Simulation summary

With r2SCAN, we obtain for a Zn atom (bonded to 4 O; 3.79 Å from the defect) at an O vacancy holding one H (charge +1; as H on metal; the missing O was bonded to 2 Ga and 1 Zn; nearest metals Ga at 1.8 Å, Zn at 1.8 Å, Ga at 2.9 Å, Zn at 3.8 Å and Ga at 3.9 Å) in amorphous InGaZnO4 (a-InGaZnO4) (remark: not checked against measurements; a learned potential made the glass; without the cell's charged background, about 0.2 eV higher per unit of positive charge; with the core hole its sign may differ) a Zn 1s binding energy shift in the initial-state approximation, relative to the Zn mean in the pristine film of 0.37 eV and a defect-induced initial-state shift in the Zn 1s binding energy of the same atom of 0.22 eV.